Computed values

| formula | symmetry | system | theory | result |
|---|---|---|---|---|
| monoclinic HfO2 | P21/c | N on O's site next to a vacancy of O | r2SCAN | metastable transition level ε(3+/2+) measured from the VBM 0.55 eV; metastable transition level ε(2+/+) measured from the VBM 0.42 eV |
| (110) chromium tetrafluoride surface | C2/c | top layer F, then F, F, F, F and F, from the bulk band edges | HSE06 | IP 10.91 eV |